Calculated properties

CsBi (P4/mmm) by GGA-PBE → density of electronic states g(E) within roughly 0.2 eV on either side of the Fermi level 0.487 states/eV per atom, ⟨vF⟩ 8.049 10⁵ m/s
La1 Mg2 (Fd3̄m, cubic) by GGA-PBEsol → density of electronic states g(E) within roughly 0.2 eV on either side of the Fermi level 0.930 states/eV per atom, isotropically averaged Drude plasma energy 3.534 eV, ρ × λ (directional average) 15.29 10⁻¹⁶ Ω m²
hcp Ag (P6₃/mmc, hexagonal), under 3 GPa by GGA-PBEsol → volume strain εV -2.353 %
Ag2 Ga3 (P3̄m1, trigonal) by PET-OMat-S (machine-learned potential) → elastic stiffness coefficient c44 6.34 GPa, Voigt-Reuss-Hill Poisson ratio ν_VRH 0.439, aggregate compressional wave velocity VP 3.244 km s⁻¹, speed of sound (shear waves, polycrystal) 1.071 km s⁻¹, Debye temperature (elastic) 135.0 K
HfNbC2 (P4/mmm) by r²SCAN → compression modulus 278 GPa
B2 Hf1 (P6/mmm, hexagonal), constrained to the AlB₂ lattice by r²SCAN → ρ(300 K) 3 μΩ cm [measured: unstrained B2 Hf1 (P6/mmm): resistivity 10 μΩ cm]
Au2 Rh1 Sc3 (P3̄m1, trigonal) by DFT-LDA (remark: doubtful: it includes the strain energy of another functional's geometry) → E_mix (ref. ScRh and ScAu, both Pm3̄m) 38.88 meV/atom
B2 MgAu (Pm3̄m, cubic) by r²SCAN → ρ(300 K) 6 μΩ cm
rock-salt CsF (Fm-3m) by GGA-PBEsol → compression modulus 26 GPa [measured: bulk modulus 23.89 GPa (NaCl structure, 298 K, from single-crystal elastic constants)]
B4 N1 P3 (P4̄3m, cubic) by PET-OMat-S (machine-learned potential) → ΔHf -0.3 eV per atom
HfTiN2 (P4/nmm), 2 + 2 superlattice by GGA-PBEsol → ρ(300 K) 25 μΩ cm
antifluorite Li2Se (Fm-3m) by GGA-PBEsol → Voigt-Reuss-Hill Poisson ratio ν_VRH 0.197, aggregate compressional wave velocity VP 4.926 km s⁻¹, speed of sound (shear waves, polycrystal) 3.027 km s⁻¹, Debye temperature (elastic) 382.9 K